{"formula": "a-SiO2 with an OH site density of 4.1 sites/nm²", "case": "reaction Ru(C6H6)(chd) → Ru(C6H6)* + chd (Ru(C6H6)(chd) = (benzene)(1,3-cyclohexadiene)ruthenium) at a full inhibitor layer of (dimethylamino)trimethylsilane (bound by SiMe3(NMe2) + H* → SiC3H9* + C2H7N; 2.8 per nm²), 1.45 nm² cell, gas at 10 Pa", "xc": "transition-state theory on ωB97M-V//r²SCAN+rVV10", "remark": "not checked against measurements; a higher saddle may lie on the way; from a constrained structure, not a true saddle; one patch of a glass that a learned potential made; the constraint may raise the top; the slab has a lower form; the true top may be higher; with estimated vibrations", "Arrhenius activation energy of the reaction from the adsorbed state at 250 °C [eV]": 4.28, "log k (base 10, k in s⁻¹) for the surface reaction from the adsorbed state at 250 °C": -28.5, "log10 γ (γ = reaction probability per collision) at 250 °C": -40.1}